Simulation summary

compound, symmetry, system, method, remark, result
Fe5Cr(PO4)6, R3, -, r2SCAN+U, -, mean atomic volume 12 Å^3/atom
monoclinic Y5W2O12, "C2/m, monoclinic", -, r²SCAN, -, bulk modulus K 173 GPa
CuNbO3F, P-1, -, r2SCAN+U, -, largest atomic magnetic moment 0.73 μB; saturation magnetization 0.00 T; E(lowest non-FM order) − E(FM) -2 meV per magnetic atom
orthorhombic Y2Rh2In, "Immm, orthorhombic", -, r²SCAN, -, net spin moment 0.0 Bohr magnetons per atom
hexagonal Ba2Cu6As3, "P-62m, hexagonal", -, r²SCAN, -, mean atomic volume 21 Å^3/atom
tetragonal Mg6In2N, "P4/mmm, tetragonal", Be(i), r²SCAN, with the framework broken, single-atom beryllium binding energy in the host -1.70 eV
orthorhombic SrCu2GeSe4, "Ama2, orthorhombic", -, a search for surface states (r2SCAN), may differ on a face or cut of like energy, theoretical surface Eg with a semi-local functional 0.00 eV
cubic Zr3Zn3N, "Fd-3m, cubic", (1 0 0) surface plane, r2SCAN+rVV10, -, surface energy 2.2 J m⁻²
tetragonal Mg2Cd3Se5, "I-4m2, tetragonal", As(Se), "r2SCAN+rVV10, against HSE06's band edges", -, "acceptor energy level EA measured from the top of the valence band 1.03 eV; deepest defect transition level, from the nearer of the VBM and CBM 1.03 eV"
monoclinic BaPbSi2O6, "P21, monoclinic", (1 0 -1) surface plane, r²SCAN, -, surface energy 0.6 J m⁻²
orthorhombic Hf2Ni2Si3, "Cmcm, orthorhombic", -, r²SCAN, -, net spin moment 0.0 Bohr magnetons per atom
ε-Ti2N, P42/mnm, -, GGA-PBEsol, -, modulus of elasticity in shear 128 GPa; modulus of elasticity in tension 321 GPa
tetragonal lithium aluminum telluride (LiAlTe2), "I-42d, tetragonal", -, r2SCAN+rVV10, -, ΔEf -0.8 eV per atom
orthorhombic InAsTe3, "Cmc21, orthorhombic", -, HSE, -, theoretical minimum direct band gap 0.88 eV
L21 Au2ZrIn, -, V(Zr)^0, GGA-PBEsol, -, M_tot(with vacancy) − M_tot(pristine) 0.00 μB
orthorhombic DyNiGe2, "Cmcm, orthorhombic", -, r²SCAN, -, modulus of elasticity in shear 46 GPa; modulus of elasticity in tension 122 GPa